Relaxed structures from a DFT study of these cases:
- bulk wurtzite Al0.86B0.14N; ordered alloy with zigzag chains of the rarer cation, stress-free
- bulk rock-salt TiN; stress-free
- a shorted capacitor of wurtzite Al0.86B0.14N (0001) between N-ended TiN(111) electrodes; 8 cation planes thick, ordered alloy with zigzag chains of the rarer cation, rock-salt TiN strained to fit the film, single domain

They can include metastable forms, forms that only their symmetry keeps from distorting, and reference structures, such as a clean host or a free molecule. Many lattices were held, and may come from another functional. Learned potentials proposed many of the starting structures, and made any amorphous part.

A periodic stack of film and electrode (48 Al, 8 B, 98 N and 35 Ti atoms), relaxed in r2SCAN+rVV10 with its third lattice vector free:
189
Lattice="8.0151 0 0 -4.021 6.9563 0 1.7738 -2.2471 33.9743" pbc="T T T"
Al 1.704 5.083 0.037
B -3.707 6.745 0.341
N 5.235 1.014 1.696
N 0.196 0.063 1.781
N -0.639 3.028 1.762
N 4.492 4.039 1.837
N -1.325 6.148 1.838
N 2.177 1.8 1.891
N 1.691 5.05 1.9
Al 3.971 2.295 2.264
Al 1.13 3.313 2.331
B 1.666 0.383 2.412
Al 6.926 1.338 2.369
Al -1.785 4.381 2.368
Al 0.482 6.387 2.357
Al 3.431 5.409 2.453
N 1.515 0.323 4.06
N 4.002 2.335 4.194
N 1.175 3.374 4.227
N -1.732 4.312 4.241
N 0.479 6.368 4.237
N 7.019 1.217 4.265
N 3.482 5.552 4.32
Al 2.241 1.941 4.74
B 0.061 0.057 4.766
Al 5.2 1.028 4.796
Al -0.545 2.989 4.797
Al 4.533 4.031 4.787
Al 1.702 5.074 4.786
Al -1.276 6.038 4.779
N 0.197 0.092 6.447
N 5.207 1.024 6.665
N 2.211 1.813 6.663
N -0.585 3.055 6.664
N 4.498 3.988 6.659
N 1.694 5.032 6.664
N -1.337 6.15 6.682
B 1.641 0.358 7.149
Al 6.974 1.33 7.188
Al 3.963 2.292 7.21
Al 1.168 3.317 7.203
Al -1.782 4.376 7.206
Al 3.461 5.441 7.17
Al 0.479 6.353 7.21
N 1.499 0.331 8.861
N 7.023 1.217 9.091
N 3.98 2.335 9.082
N 1.192 3.373 9.075
N -1.745 4.313 9.075
N 3.481 5.562 9.083
N 0.477 6.349 9.08
B 8.068 0.06 9.564
Al 5.207 1.019 9.622
Al 2.222 1.927 9.608
Al -0.548 2.991 9.617
Al 4.518 4.05 9.615
Al 1.722 5.077 9.616
Al -1.291 6.04 9.601
N 0.191 0.086 11.278
N 5.211 1.03 11.49
N 2.203 1.816 11.519
N -0.59 3.057 11.484
N 4.492 3.997 11.484
N 1.704 5.039 11.491
N -1.335 6.153 11.513
Al 4.511 -0.594 12.036
B 1.633 0.353 11.981
Al 6.974 1.335 12.026
Al 3.972 2.3 12.039
Al 1.152 3.333 12.034
Al -1.788 4.372 12.034
Al 3.463 5.439 12.018
N 1.491 0.325 13.679
N 4.517 -0.592 13.907
N 7.02 1.219 13.938
N 3.985 2.343 13.915
N 1.162 3.395 13.904
N -1.751 4.307 13.903
N 3.479 5.547 13.929
Al 2.757 -0.932 14.377
B 8.04 0.04 14.366
Al 2.216 1.963 14.37
Al 5.203 1.034 14.504
Al -0.566 3.001 14.504
Al 4.532 4.039 14.507
Al 1.715 5.082 14.466
N 0.203 0.051 16.087
N 2.703 -0.737 16.291
N 2.135 1.819 16.286
N 1.683 5.036 16.349
B 1.68 0.377 16.351
N 5.232 1.052 16.379
N -0.643 3.106 16.376
N 4.495 3.948 16.38
Al 4.56 -0.561 16.949
Al 3.438 5.347 16.911
Al 7.027 1.362 16.962
Al 3.933 2.242 17.043
Al 1.078 3.363 16.955
Al -1.84 4.436 17.079
N -0.135 0.823 18.717
N 5.04 -0.302 18.794
N 2.961 1.785 18.78
N 5.677 2.747 18.786
N 0.63 3.687 18.787
N 3.392 4.821 18.779
N -1.79 5.58 18.786
Ti 8.572 -0.891 19.707
Ti 3.39 0.079 19.733
Ti 1.139 2.064 19.742
Ti 6.247 1.108 19.781
Ti 4.019 3.091 19.811
Ti 1.679 5.05 19.777
Ti -1.173 4.03 19.875
N 1.69 0.408 21.021
N 6.841 -0.568 21.068
N 4.546 1.41 21.073
N -0.601 2.387 21.062
N 2.258 3.4 21.068
N 5.108 4.396 21.082
N -0.038 5.372 21.066
Ti 2.258 -1.226 22.262
Ti 5.093 -0.281 22.279
Ti -0.047 0.76 22.26
Ti 2.822 1.742 22.283
Ti 5.703 2.713 22.311
Ti 0.547 3.713 22.27
Ti 3.417 4.732 22.283
N 8.56 -0.911 23.48
N 3.404 0.079 23.479
N 6.264 1.065 23.481
N 1.106 2.047 23.47
N 3.978 3.069 23.47
N -1.179 4.066 23.474
N 1.696 5.044 23.47
Ti 4.539 1.419 24.644
Ti 2.245 3.371 24.624
Ti 4.007 -1.583 24.663
Ti 6.846 -0.545 24.709
Ti 1.718 0.375 24.671
Ti -0.578 2.399 24.68
Ti 5.099 4.376 24.729
N 2.26 -1.23 25.906
N 5.125 -0.25 25.879
N -0.033 0.707 25.908
N 2.84 1.729 25.852
N 5.69 2.724 25.873
N 0.535 3.726 25.866
N 3.408 4.716 25.883
Ti 3.479 -0.008 27.136
Ti 6.237 1.14 27.119
Ti 0.987 2.056 27.07
Ti 3.987 3.096 27.123
Ti -1.245 4.119 27.125
Ti 1.752 4.935 27.083
Ti 8.567 -0.868 27.328
N 5.134 4.311 28.143
N 6.807 -0.589 28.168
N 1.731 0.471 28.206
N -0.644 2.502 28.23
N 2.213 3.301 28.197
N 4.091 -1.588 28.251
N 4.522 1.396 28.363
Ti 2.663 1.753 29.262
Ti 5.496 -0.344 29.545
Ti 0.372 3.783 29.536
Ti 5.678 2.755 29.703
N 5.599 -1.934 30.555
N 6.318 1.069 30.559
N 3.42 -0.046 30.705
N 1.332 2.225 30.675
N -1.161 3.881 30.693
N 4.231 3.451 30.892
N 2.575 -0.706 31.004
Ti 2.424 3.66 31.466
Ti -0.129 1.16 31.575
Ti 5.496 4.592 31.921
N 8.43 -0.558 32.666
N -0.074 2.123 33.281
N 2.251 4.113 33.348
N 3.115 -1.906 33.449
N 5.638 0.172 33.475
N 2.911 1.221 33.46
N 5.246 3.474 33.618
Al 6.882 -1.099 33.714
Al 1.21 0.799 33.843
Al 3.926 -0.226 33.896
Al 6.203 1.814 33.922
Al 0.467 3.824 33.875
